Simulation summary

With Stillinger-Weber (force field), we obtain for Cd6S3SeTe2 in P3m1 (remark: without LO-TO splitting) a highest Γ-point phonon frequency of 358 1/cm.
With r²SCAN, we obtain for Ta3Mo3N4 in P4mm (+1% uniaxial strain along [110]) (remark: without LO-TO splitting) a highest Γ-point phonon frequency of 617 1/cm.